Simulation summary

At the PBE level, the (11-20) surface of NbSiC2 in R3m (9.6 Å film) shows a γ_surf of 1.68 J/m2.

At the PBE level, a (11-20) slab of Ga2PSb in P3m1, No. 156 (4.1 Å film) shows a γ_surf of 0.32 J/m2.

At the PBEsol level, a (11-20) slab of FeNi in P-6m2, No. 187 (7.4 Å film) shows a mean nearest-neighbor separation of 2.411 Å, a vertical distance between the film's topmost and bottommost nuclei of 6.100 Å and a shortest nearest-neighbor distance of 2.405 Å.

According to PBE, a 2D sheet of niobium(IV) selenide (NbSe2) in P63/mmc, No. 194 (1 layer) (remark: doubtful: it includes the strain energy of another functional's geometry) has an E_f of -0.85 eV atom⁻¹.

At the SevenNet-0 (machine-learned potential) level, N3NbTiZr in Imm2, No. 44 shows a lowest optical phonon frequency at Γ (imaginary shown as negative) of 65.65 cm-1.

At the r²SCAN level, Al2C4Ta3Ti3 in P-3m1, No. 164 shows a DOS within ~0.4 eV of EF of 0.297 states/eV per atom.

According to PBEsol, GeSi in R-3m, No. 166 has a cell parameter a of 3.928 Å, a c of 19.26 Å, a calculated density of 3.899 g/cc, a mean nearest-neighbor separation of 2.397 Å and a d_min (non-H atoms only) of 2.386 Å.

At the r²SCAN level, AlBaGe in P-6m2, No. 187 shows a DOS within ~0.4 eV of EF of 0.464 states/eV per atom.

At the LDA level, a neutral Cd vacancy (site 3 of 5) in Cd5ZnSSe5 in P3m1 (36-atom cell, from the pure elements) (remark: doubtful: it includes the strain energy of another functional's geometry) shows a formation energy of 3.77 eV.

At the r²SCAN level, a 2D sheet of titanium disulphide (TiS2) shows an ionization potential (IP) of 7.07 eV.

At the PBEsol level, Cr substituting for Mo in W3Mo in Cmmm (25% Cr) shows a DOS within ~0.4 eV of EF of 0.542 states/eV per atom.

According to PBE, a neutral N vacancy defect (site 2 of 8) in Ge3N8Sn3 in Pm, No. 6 (28-atom cell) has a calculated widest DOS gap near the Fermi level EF of 0.828 eV and a calculated energy of the lowest unoccupied state relative to the highest occupied state of 0.000 eV.

At the GFN1-xTB (tight binding) level, AsIn3P2 in Cm, No. 8 shows a bulk modulus of 63 GPa.

According to PBEsol, a (100) slab of CoFe in Cmmm, No. 65 (9.7 Å film) has a γ_surf of 2.93 J/m2.

At the PBEsol level, CdInGaSe4 in P222 shows a longitudinal sound velocity vl (polycrystalline) of 3.337 km/s, a vt (polycrystal) of 1.787 km/s and a Debye temperature from elastic constants of 198.4 K.

According to PBEsol, a 2D sheet of Bi3O2S4Sb has an E_f of -0.60 eV atom⁻¹.

According to PW91, Nb5Te4 in I4/m, No. 87 has a DOS within ~0.2 eV of EF of 0.591 states/eV per atom.

At the EAM (force field) level, the (010) surface of Cu3Al in P21/m (6.7 Å film) shows a γ_surf of 1.50 J/m2.

At the LDA level, a (001) slab of MnP-type nickel monosilicide (14.1 Å film) (remark: doubtful: it includes the strain energy of another functional's geometry) shows a γ_surf of 2.23 J/m2.

At the PBE+D3(BJ) level, a neutral C vacancy defect in Al2CTe in R3m, No. 160 (28-atom cell) (remark: doubtful: the moment doesn't fit the electron count, so bands are partly filled on this k-mesh) shows a net magnetic moment of the simulation cell (spin only) of 1.532 μ_B and a highest spin moment of any atom of 0.056 μ_B.

At the PBEsol level, Se substituting for As (site 1 of 3) in AlBAs2 in I212121 (1 in 16) shows a cell parameter a of 5.282 Å, a unit-cell parameter b of 5.401 Å, a c of 20.00 Å, an avg. dopant–NN distance (2 neighbors) of 2.244 Å and a volumetric strain based on volume per atom of -0.111 %.

At the PET-OMat-S (machine-learned potential) level, a (10-11) slab of BaCd2Sb2 in P-3m1, No. 164 (3.7 Å film) shows a γ_surf of 0.32 J/m2.

At the r²SCAN level, a (10-10)-cut slab of AuCuSn2 (about 7 Å thick) shows a work function Φ of 4.34 eV.

According to PBE+D3(BJ), a sheet of BiTaSe4 in Cm (1 layer) has a mean nearest-neighbor separation of 2.628 Å, an out-of-plane distance between the outermost atoms of 3.471 Å, a cell parameter a of 3.600 Å and a unit-cell parameter b of 6.801 Å.